Simulation summary

TbAu2Si2 [I4/mmm] / r²SCAN / ρ 11.02 g/cc / energy above the convex hull of competing phases 2 meV per atom / total density of states (TDOS) at EF 0.23 per eV per atom
Ca₂ReMnH₆ [Fm3̄m] / r²SCAN / calculated Eg (direct) 0.46 eV
Sn₂SbSe₂I₃ [C2/m] / r²SCAN+rVV10 / heat of formation -0.4 eV/atom
CsCoFeO₄ [P6₃] / r²SCAN / V/N 18 Å3/atom